rVV10 predicts that the nickel cadmium antimonide NiCdSb₃ (I4mm) has a density of 6.971 g/cm³, a mean distance to the nearest neighbour of 2.734 Å, a lattice constant a of 3.905 Å, a lattice constant c of 16.76 Å and a mean distance from the Ni site to its 10 nearest neighbours of 3.018 Å.
PBEsol predicts that SnSi2O6 (C2) (+1.2% biaxial strain in the (100) plane) has a volume of 14.4 Å³ per atom.